Compound  Symmetry  Case  Theory  Remark  Result
KLaTe₂  #166  K_La center  DD-RSH-CAM  further charges may be stable  (0/2−) transition level above the valence band 0.66 eV; (0/2−) transition level below the conduction band 1.89 eV
cubic diamond (C)  -  O_C–N_C  HSE06  -  (+/0) donor level above the valence band 2.42 eV; (+/0) donor level below the conduction band 2.88 eV; (0/−) acceptor level above the valence band 4.32 eV; (0/−) acceptor level below the conduction band 0.98 eV
SrBe3O4  P-62c  Ga on Be's site, site 4f at 1/3 2/3 0.57  r2SCAN with HSE06 band edges  -  (+/−) transition level above the valence band 4.40 eV; (+/−) transition level below the conduction band 1.32 eV
Sr₃In₂P₄  #58  Sr_In center  HSE06  -  (0/−) acceptor level above the valence band 0.02 eV; (0/−) acceptor level below the conduction band 1.31 eV
geikielite (MgTiO₃)  #148  Ti_Mg center  HSE06  -  (2+/+) double donor level above the valence band 3.75 eV; (2+/+) double donor level below the conduction band 1.56 eV; (+/0) donor level above the valence band 4.71 eV; (+/0) donor level below the conduction band 0.60 eV
CaMg₃GeN₄  #8  V_Ca center  r2SCAN with HSE06 band edges  -  (−/2−) double acceptor level above the valence band 1.26 eV; (−/2−) double acceptor level below the conduction band 1.06 eV
Te2O5  P21  O vacancy, site 2a at 0.17 0.58 0.79  DD-RSH-CAM  further charges may be stable  (2+/0) transition level above the valence band 1.98 eV; (2+/0) transition level below the conduction band 2.30 eV; (0/−) acceptor level above the valence band 2.88 eV; (0/−) acceptor level below the conduction band 1.39 eV; (−/2−) double acceptor level above the valence band 3.97 eV; (−/2−) double acceptor level below the conduction band 0.30 eV
MgTa₂O₆  #60  N_O center, site 8d at 0.24 0.37 0.42  HSE06  -  (3+/2+) triple donor level above the valence band 1.01 eV; (3+/2+) triple donor level below the conduction band 4.75 eV; (0/−) acceptor level above the valence band 2.23 eV; (0/−) acceptor level below the conduction band 3.53 eV